compound; case; theory; remark; top of the occupied states relative to that of the polar orthorhombic Pca2_1 film, anion-aligned [eV]; conduction band minimum relative to that of the polar Pca21 film (aligned at the anions) [eV]
polar Pca2₁ Hf0.5Zr0.5O2 containing Ba on 3.12% of cation sites together with compensating O-site vacancies on 1.56% of O sites; in-plane cell vectors of the polar phase's (111) plane scaled by 0% biaxial strain, own orientation of lowest energy, one special quasi-random Zr16Hf15BaO63 cell; HSE06 on r2SCAN+rVV10 geometries; not checked against measurements; 0.00; 0.00